{"compound": "W on Ga's site with added H near the interface of amorphous SiO2 on β-Ga2O3(-201)", "system": "2.6 Å into the β-Ga2O3 from interface 1", "method": "HISS", "remark": "one site in one model; not checked against measurements", "thermodynamic transition level ε(+4/+3) relative to the β-Ga2O3 VBM [eV]": 1.71, "thermodynamic transition level ε(+3/+2) relative to the β-Ga2O3 VBM [eV]": 3.03}